DFT results

cubic perovskite SrSiO3 by r2SCAN => crystallographic density Dx 5.55 g/cm3, formation energy with respect to competing phases 278 meV atom⁻¹, E_coh 5.99 eV per atom [experiment: SrSiO3 (hexagonal SrSiO3): density = 3.65 g/cm³ (single crystal)]
Cd4MgO5 (space group No. 156) by r2SCAN => crystallographic density Dx 5.96 g/cm3, formation energy with respect to competing phases 118 meV atom⁻¹, E_coh 3.50 eV per atom
RhSbAs (space group No. 14) by r2SCAN+rVV10 => crystallographic density Dx 8.48 g/cm3, formation energy with respect to competing phases -25 meV atom⁻¹, E_coh 4.44 eV per atom [experiment: density = 8.55 g/cm³ (arsenopyrite, 298 K)]
Ga2ZnAu2 (space group No. 164) by r2SCAN => crystallographic density Dx 11.15 g/cm3, formation energy with respect to competing phases 61 meV atom⁻¹, E_coh 2.97 eV per atom, DOS at the Fermi level 0.24 per eV per atom